PBE gives As3 Cs1 Sn4 in P4/mmm, no. 123 (remark: doubtful) an electronic DOS in a window of about ±0.2 eV centered on the Fermi energy of 0.240 states/eV per atom.
rev-vdW-DF2 gives S1 Se1 Sn2 in Pmn2_1, no. 31 a mass density of 5.579 g/cm^3, an average nearest-neighbour interatomic distance of 2.716 Å, a lattice parameter a of 4.109 Å, a unit-cell edge length b of 11.46 Å, a cell length c of 4.405 Å and a mean Sn-site bond distance (CN = 3) of 2.746 Å.
r²SCAN predicts that I1 P2 S4 Sc1 in P4/mmm, no. 123 has a formation energy per atom of -0.50 eV per atom.
PBE gives Ge3 Sn1 in P-3m1, no. 164 (+0.8% equibiaxial strain in (0001)) a frequency of the lowest Γ-point optical mode (negative values denote imaginary frequencies) of 37.17 1/cm.
PBE predicts that Ni1 Ti2 Zn1 in P4/mmm, no. 123 has a V/N of 14.6 Å³/atom.
r²SCAN predicts that Sc2Y2AlN5 in C2/m has a V/N of 12.2 Å³/atom.
PET-OMat-S (machine-learned potential) predicts that Mn3Se2 in P4mm has a formation energy per atom of -0.17 eV per atom.
PBE+D3(BJ) predicts that Re2Se3Te in P3m1 has a formation energy per atom of -0.01 eV per atom.
PBE predicts that Cl1 N1 Ti2 in P-6m2, no. 187 has a lattice parameter a of 2.994 Å, a cell length c of 6.449 Å, a mass density of 4.815 g/cm^3 and an average nearest-neighbour interatomic distance of 2.271 Å.
HSE06@PBE gives N8 Si1 Zr5 in I-4, no. 82 a theoretical minimum direct band gap of 2.527 eV.
LAK predicts that MnP-type FeAs (+1.5% equibiaxial strain in (100)) (remark: doubtful) has an electronic DOS in a window of about ±0.2 eV centered on the Fermi energy of 0.085 states/eV per atom.
PET-OMAD-S (machine-learned potential) gives wurtzite SiC ((10-10)-plane biaxial strain: +1.6%, cell clamped out of plane) a total energy per atom referenced to zero strain of 8.878 meV/atom and an avg. in-plane stress (+ = tension) of 8.353 GPa.
PBE+D3(BJ) predicts that Mo1 Se4 W1 in P-6m2, no. 187 (+0.5% equibiaxial strain in (0001)) has a directionally averaged hole effective mass (harmonic mean) of 0.848 mₑ, a total energy per atom referenced to zero strain of 0.624 meV/atom and an avg. in-plane stress (+ = tension) of 1.112 GPa.
PBE gives Cd2 O1 Te1 in P3m1, no. 156 (at a pressure of 2 GPa) a lattice parameter a of 4.005 Å, a cell length c of 7.023 Å, a mass density of 6.270 g/cm^3, an average nearest-neighbour interatomic distance of 2.369 Å, a smallest first-neighbour distance of tellurium of 2.769 Å and a longest Te–X distance (X = first-shell neighbor) of 2.865 Å.
Experimentally, unstrained TiO2 (rutile, P42/mnm) has a = 4.58 Å and a density of 4.25 g/cm³. PBEsol gives rutile TiO2 in P4_2/mnm, no. 136 (-0.75% [001] uniaxial strain) a lattice parameter a of 4.603 Å, a cell length c of 2.917 Å, a mass density of 4.292 g/cm^3, an average nearest-neighbour interatomic distance of 1.937 Å, a smallest first-neighbour distance of oxygen of 1.937 Å and a longest O–X distance (X = first-shell neighbor) of 1.981 Å.
PBEsol predicts that hexagonal Ti3Sn (+1.5% [11-20]/[0001] shear strain) has an electronic DOS in a window of about ±0.2 eV centered on the Fermi energy of 1.029 states/eV per atom, a total energy per atom referenced to zero strain of 0.269 meV/atom and a shear stress of 0.335 GPa.
PBEsol predicts that Ba1 O2 Se1 Sn1 in P4/mmm, no. 123 (keeping the BaSnO2S lattice) has a theoretical energy gap of 0.00 eV.
PBE+D3 gives MgSiN2 in R3m a formation energy per atom of -0.88 eV per atom.
MACE-MPA-0 (machine-learned potential) gives Al10 Ba10 Bi1 In1 in Pmm2, no. 25 a formation energy per atom of -0.34 eV per atom.
PBE predicts that Al2 As1 In2 P3 in R3m, no. 160 (-3.6% equibiaxial strain in (0001)) has a directionally averaged hole effective mass (harmonic mean) of 0.234 mₑ, a total energy per atom referenced to zero strain of 30.47 meV/atom and an avg. in-plane stress (+ = tension) of -5.844 GPa.
rVV10 predicts that Mo1 Se8 W3 in P-6m2, no. 187 has a mass density of 8.285 g/cm^3, an average nearest-neighbour interatomic distance of 2.572 Å, a lattice parameter a of 3.353 Å, a cell length c of 26.34 Å and a mean Se-site bond distance (CN = 3) of 2.572 Å.
PBE predicts that InCuAl2O4 in P-6m2 has a V/N of 11.2 Å³/atom.
MACE-MPA-0 (machine-learned potential) predicts that Al2 Hf1 Mg1 O6 in P4/mmm, no. 123 has a V/N of 9.7 Å³/atom.
PBE+U gives Cd1 Ni4 O7 in C2/c, no. 15 a lattice parameter a of 13.26 Å, a unit-cell edge length b of 9.656 Å, a cell length c of 5.251 Å and a conventional unit-cell parameter β of 109.7 deg.